formula	symmetry	case	functional	remark	kink formation energy at chemical potentials midway between the pure elements' limits [meV]
nickel monoaluminide	Pm-3m, no. 221	kink in a ledge lying along [1-11] on the (110) surface plane, unreconstructed vicinal (6 5 -2) surface, kink spacing 8.3 Å, terrace width 7.7 Å, kink with 0.5 extra Al atoms relative to bulk and terraces	PBEsol	not checked against measurements; not converged with the slab's thickness or the k-mesh; negative in at least one functional, perhaps from numerical error or the kinks' interaction; depends on the convention for the step's length, here its perpendicular projection	-13